DFT results

Formula	Symmetry	Case	Functional	Result
rhombohedral Al2Zn2Cu3	R-3m	-	DFT (r2SCAN)	L* value 78; CIELAB a* -1; b* value -2; C* 2
monoclinic RuCsH2F8	C2/m	-	DFT (r2SCAN)	E_form -2.12 eV atom⁻¹
Pd7ZnSb2	I4/mmm	-	DFT (r2SCAN)	L* value 82; CIELAB a* 0.00; b* value 3; C* 3
monoclinic AgInH2P2O8	P21/c	-	DFT (r2SCAN)	CBM effective mass 0.49 m_0
orthorhombic NbLa2BaN4	Cmcm	-	DFT (r2SCAN)	plasma energy ħω_p 2.55 eV; rms Fermi velocity ⟨v_F²⟩^(1/2) 3.43 ×10⁵ m/s; bulk resistivity × electron mean free path 28.3 ×10⁻¹⁶ Ω m²; minimum plasma frequency 2.02 eV; maximum Drude plasma frequency 3.08 eV; resistivity–mean free path product along the best axis 19.4 ×10⁻¹⁶ Ω m²
monoclinic BiTeSe4	P2/m	-	r²SCAN+rVV10	R(450 nm) 49 %; R(550 nm) 51 %; R(633 nm) 47 %; R(650 nm) 46 %
orthorhombic MnCa2Sb2	Cmc21	-	r²SCAN+rVV10	EFG Vzz (Mn) 1.82 ×10²¹ V/m²; EFG asymmetry parameter η at the Mn site 0.84; unsigned quadrupole coupling constant (QCC) of Mn 14.5 MHz; highest zero-field quadrupole resonance frequency of the Mn nuclei 3.95 MHz
triclinic Pt6IrRh2	P-1	193Ir Mössbauer spectrum	DFT (r2SCAN)	chemical isomer shift of Ir relative to iridium metal -0.47 mm/s
BaCaSn3	Cmcm	-	DFT (r2SCAN)	average QTAIM atomic volume of Ba 30.3 Å^3; average QTAIM atomic volume of Ca 16.5 Å^3; average QTAIM atomic volume of Sn 41.4 Å^3
YNbCo2Sb2	Pmn21	-	DFT (r2SCAN)	first-neighbor distance r(Nb–Co) 2.34 Å; first-neighbor distance r(Co–Sb) 2.51 Å; first-neighbor distance r(Y–Co) 2.72 Å
triclinic (C6H8N2)(C6Br2F4)	P-1	-	r²SCAN+rVV10	unsigned quadrupole coupling constant (QCC) of Br 645 MHz; highest zero-field quadrupole resonance frequency of the Br nuclei 323 MHz
orthorhombic YbSmSe3	Cmcm	-	r²SCAN+rVV10	R(450 nm) 24 %; R(550 nm) 24 %; R(633 nm) 22 %; R(650 nm) 22 %